First-principles data

At the RPBE level, the Σ13 (320)[001] symmetric tilt grain boundary in fcc Cu (elongated normal to the grain boundary at 0 K with transverse dimensions constrained, 50-site bicrystal of least width 3.6 Å, boundaries separated by 13 Å, 450 eV plane-wave cutoff, strain based on the clean bicrystal's length, positive values tensile) (remark: not fully relaxed) shows a normal traction at 15% strain of 7.6 GPa.